Task: estimate the HSE06 result for Mg4In3 (space group P6_3/m).
Answer: energy of formation -0.1 eV per atom

Task: estimate the HSE12s result for a (100)-oriented surface of Sc6BiSe3 (space group P2_1/m) (t_film = 10.0 Å) (remark: doubtful: it includes the strain energy of another functional's geometry).
Answer: surface energy 0.9 J/m²

Task: estimate the PBEsol result for a neutral vacant phosphorus site (3-fold site) in MnPdP (space group P31m) (calculated in a cell of 27 atoms).
Answer: density of states within about 0.4 eV of the Fermi level 0.683 states/eV per atom, spin polarisation near the Fermi level -34.25 %, net spin moment of the cell 21.6 μB and largest spin moment on one atom 2.888 μB

Task: estimate the r2SCAN+SOC result for a neutral vacant nitrogen site in Zr4BN3 (space group Pm-3m) (pure-element reservoirs, 32-atom supercell) (remark: doubtful).
Answer: defect formation energy 3.8 eV

Task: estimate the HSE06 result for a (100)-oriented surface of Ba2TbNbO6 (space group I4/m) (t_film = 8.9 Å).
Answer: largest spin moment on one atom 5.890 μB

Q: What does HSEsol give for a neutral vacant arsenic site (site 1 of 2) in ordered NbAs0.375P0.625 (space group Cmm2) (calculated in a cell of 32 atoms)?
A: The density of states within about 0.4 eV of the Fermi level is 0.254 states/eV per atom.

Task: estimate the PBEsol+U result for As substituting for Ni in NiTa2O6 (space group P42/mnm) (1 in 4).
Answer: net spin moment of the cell 5.005 μB and largest spin moment on one atom 1.773 μB

Task: estimate the r2SCAN+D3(BJ)-ATM result for a (11-20)-oriented surface of HfTaVC2 (space group R3m) (t_film = 9.3 Å).
Answer: work function 3.3 eV

Task: estimate the PBEsol result for MgHg2Zn2Se5 (space group I-4m2).
Answer: hole mass (harmonic mean over directions) 0.116 m_e, shear modulus (Hill average) 18.35 GPa, Young's modulus (Hill average) 49.57 GPa, elastic constant C11 86.09 GPa and elastic constant C12 31.74 GPa

Q: What does PBEsol give for a (110)-oriented surface of AuAg4 (space group I4/m) (t_film = 13.6 Å) (remark: doubtful)?
A: The density of states within about 0.2 eV of the Fermi level is 0.332 states/eV per atom.

Q: What does r2SCAN give for Lu5ScZn5Si (space group Cmm2)?
A: The energy of formation is -0.4 eV per atom.

Task: estimate the HSE06 result for a (10-11)-oriented surface of Co2Al3 (space group R-3m) (t_film = 7.1 Å) (remark: doubtful: it includes the strain energy of another functional's geometry).
Answer: surface energy 1.3 J/m²

Q: What does HSE06 give for indium substituting for antimony in Y2Pd6Sb3 (space group P31m) (1/9 substitution) (remark: doubtful: it includes the strain energy of another functional's geometry)?
A: The substitution energy is 0.6 eV.

Task: estimate the PBEsol result for Ni substituting for Pt in PtCuAl (space group P-3m1) (1 in 12).
Answer: density of states within about 0.4 eV of the Fermi level 0.359 states/eV per atom

Q: What does HSE06 give for a (001)-oriented surface of Ta5Nb6Pd (space group Immm) (t_film = 20.6 Å)?
A: The calculated band gap is 0.0 eV.

Q: What does WC give for the (110) surface of SrSc4Ni5 (space group P4/mmm) (9.0 Å film)?
A: The work function is 2.5 eV.